DFT results

1. KInO2 (R-3m), neutral native potassium interstitial (K_i), 28-atom supercell, elemental reference states: optB86b-vdW (remark: doubtful: it includes the strain energy of another functional's geometry) formation energy 4.4 eV